DFT results

LaAgSn2 (space group P4/nmm) by r2SCAN meta-GGA → volume-normalised absorption cross-section of a small spherical particle in water over 400–700 nm 22 μm²/μm³, volume-normalised absorption cross-section of a small spherical particle in water over 700–1350 nm 5.5 μm²/μm³
ThRu (space group Cmcm) by r2SCAN meta-GGA → shear modulus of elasticity 32.4 GPa, Young's modulus 89.0 GPa, Poisson coefficient 0.38, density 12.4 g/cm^3, bulk modulus of elasticity 116 GPa, A^U 0.87
Cs2As2O5 (space group P1) by r2SCAN meta-GGA → ΔH_f -1.6 eV per atom
β-Nb3Cl8 (space group R-3m) by r²SCAN+rVV10 → ΔH_f -1.7 eV per atom [observed: Nb3Cl8 (Nb3Cl8 type, P-3m1): formation enthalpy = -1610 kJ/mol, or -1.52 eV/atom]
C4H6AgN3O3S (space group P-1) by r²SCAN+rVV10 shifted to the HSE06 gap → photon energy at which the direct absorption coefficient reaches 1 μm⁻¹ 4.72 eV, theoretical absorption onset energy minus bandgap 0.56 eV, photon energy at which the direct absorption coefficient reaches 10 μm⁻¹ 5.27 eV, α_dir(589 nm) 0.00 per μm, photovoltaic efficiency limit of a 0.5 μm film from direct optical transitions 0.0 %
BaCaRh2Si2 (space group P4mm) by r²SCAN+rVV10 → interband imaginary permittivity ε″ at 0.5 eV 24, interband imaginary permittivity ε″ at 0.75 eV 29, interband imaginary permittivity ε″ at 1 eV 27, interband imaginary permittivity ε″ at 1.25 eV 19, interband imaginary permittivity ε″ at 1.5 eV 15, interband imaginary permittivity ε″ at 2 eV 12
Ge2Sb2Te5 (space group Cm), 121Sb Mössbauer spectrum by r²SCAN+rVV10 → mean isomer shift δ with respect to InSb -5.44 mm/s
RbMnTe2 (space group I-4m2) by r²SCAN+rVV10 → volume-normalised absorption cross-section of a small spherical particle in water over 400–700 nm 5.2 μm²/μm³, volume-normalised absorption cross-section of a small spherical particle in water over 700–1350 nm 20 μm²/μm³
NbIrAuZn (space group P4mm) by r2SCAN meta-GGA → number of 3d electrons per zinc atom in filled states 10, centre of gravity of the occupied Zn 3d states with respect to the Fermi energy -7.49 eV
HfIrPtCu (space group Pmmm) by r2SCAN meta-GGA → colour parameter L* 81, colour parameter a* 0.00, b* -1, metric chroma C*_ab 1
Sm2O2(CN2) (space group P-3m1) by r2SCAN meta-GGA → B/G 4.93, longitudinal speed of sound 5.16 km s⁻¹, S-wave velocity V_S 2.06 km s⁻¹, mean sound velocity v_m 2.33 km s⁻¹, Debye temperature θ_D 282 K, lower limit of lattice thermal conductivity 0.85 W m-1 K-1
Sc2Zn5Al (space group Amm2) by r2SCAN meta-GGA → colour parameter L* 81, colour parameter a* 3, b* 4, metric chroma C*_ab 5
Pd6Cu5Ga (space group Cmmm) by r2SCAN meta-GGA → mean Bader effective charge Q_B of Pd -0.31 e, mean Bader effective charge Q_B of Cu 0.24 e, mean Bader effective charge Q_B of Ga 0.70 e
Ca2RhCu3 (space group R-3m) by r2SCAN meta-GGA → ΔH_f -0.3 eV per atom
ordered Hf0.75Zr0.25Al2 (space group P3m1) by r2SCAN meta-GGA → density of states at the Fermi energy including spin-orbit interaction 0.26 per eV per atom, cohesion energy calculated with SO coupling 4.90 eV per atom
Ca9Sb3N2 (space group P-3m1) by r²SCAN+rVV10 → plasma frequency ω_p 2.21 eV, r.m.s. Fermi speed 4.76 ×10⁵ m/s, figure of merit ρ_0λ 50.6 ×10⁻¹⁶ Ω m², minimum plasma frequency 2.02 eV, ħω_p (max) 2.30 eV, product of resistivity and electron mean free path along the most favourable axis 47.3 ×10⁻¹⁶ Ω m²